According to PET-MAD-S 1.6 (machine-learned potential), a neutral native Se interstitial in Cd8Se7Te (space group Pm, no. 6) (32-atom cell, from the pure elements) has a formation energy of 1.4 eV. At the LDA level, CuHf4Si (space group P4/mcc, no. 124) shows a density of states N(E) averaged over approximately EF ± 0.4 eV of 0.972 states/eV per atom. At the rev-vdW-DF2 level, Ga replacing In (6-fold site) in In4PdLa (space group P21/m, no. 11) (1 in 16) (remark: doubtful: it includes the strain energy of another functional's geometry) shows an energy of substitution of 0.1 eV. At the HSE06 level, Cu substituting for Ru (4-fold site) in Y3Ru3Ga8 (space group C2/m) (1 in 6) shows a density of states N(E) averaged over approximately EF ± 0.4 eV of 0.387 states/eV per atom. According to PBEsol, the (10-10) facet of VHf6As2 (space group P-62m, no. 189) (6.4 Å film) has an E_vac − EF of 3.8 eV. According to HSE06, the (100) facet of Pt2Ca2Ge (space group Fdd2, no. 43) (9.7 Å film) has a density of states N(E) averaged over approximately EF ± 0.2 eV of 0.437 states/eV per atom. According to v2-sregTM, AgPt2S4 (space group I41/amd, no. 141) has a density of states N(E) averaged over approximately EF ± 0.4 eV of 0.540 states/eV per atom. According to r²SCAN, the (001) facet of thallium(I) triiodide (space group Pnma, no. 62) (19.1 Å film) has a VBM depth below vacuum of 6.4 eV. According to GAM, the (100) surface of WMo2O6 (space group P42/mnm) (9.8 Å film) has a density of states N(E) averaged over approximately EF ± 0.2 eV of 0.380 states/eV per atom. At the PBEsol+D3 level, a sheet of Sn2Ge2S3Se5 (space group Pm, no. 6) (2 layers) shows a calculated Eg of 0.3 eV. According to r2SCAN+D3(BJ), P replacing Al (site 2 of 2) in strontium dialuminate (space group C2/c, no. 15) (1 in 16) has an energy of substitution of 5.2 eV. At the HSE03 level, HfTiN2 (space group R3m) shows a density of states N(E) averaged over approximately EF ± 0.4 eV of 0.306 states/eV per atom. According to r²SCAN, the (010) facet of ZnAu3Y3Mg2 (space group Amm2, no. 38) (6.5 Å film) has a calculated Eg of 0.0 eV. At the HSE06 level, the (100) facet of RhCs2F4Cl2 (space group I4/mmm, no. 139) (3.5 Å film) shows an EA of 5.1 eV. According to OFR2, Ga substituting for Al in ZrRhAl2 (space group P4/mmm) (1 in 16) has a density of states N(E) averaged over approximately EF ± 0.4 eV of 0.568 states/eV per atom. According to r2SCAN+SOC, the (101) facet of Al2NbTa2 (space group P4/mbm, no. 127) (12.4 Å film) has a density of states N(E) averaged over approximately EF ± 0.2 eV of 0.481 states/eV per atom. According to PBEsol, Hf replacing Np in NpSi3 (space group P4/mmm, no. 123) (1 in 8) has an energy of substitution of 0.3 eV. According to r2SCAN+rVV10, the (101) surface of Sc2PdCu2 (space group P4/mbm) (12.3 Å film) has a density of states N(E) averaged over approximately EF ± 0.2 eV of 0.755 states/eV per atom. At the PET-OMat-S (machine-learned potential) level, the (110) facet of AlMn2Si (space group P4/mmm, no. 123) (8.1 Å film) shows a surface energy σ of 1.6 J/m2. According to HISS, Al substituting for Mg (next to 4 Ag and 4 Mg) in Mg2LaAg (space group F-43m) (1 in 16) has a density of states N(E) averaged over approximately EF ± 0.4 eV of 0.433 states/eV per atom. At the SOGGA11 level, a neutral missing Lu atom in SnPtLu (space group P31m, no. 157) (27-atom cell, from the pure elements) (remark: doubtful: it includes the strain energy of another functional's geometry) shows a formation energy of 3.7 eV. According to HSE06, Au replacing vanadium in V2MgO4 (space group I41/amd, no. 141) (1 in 8) (remark: doubtful) has an energy of substitution of 8.3 eV. At the LDA level, Cd replacing Al in a sheet of Al2MgSe4 (1 in 8) shows a calculated widest band gap in the vicinity of the Fermi level of 1.090 eV and a calculated HOMO-LUMO energy gap ΔEHL of 0.000 eV. At the optPBE-vdW level, LiMgRh2Zn2 (space group P1) (remark: doubtful: it includes the strain energy of another functional's geometry) shows an energy of mixing ΔE_mix (reference states: MgRhZn and LiRhZn, both in space group Amm2) of -0.731 meV per atom.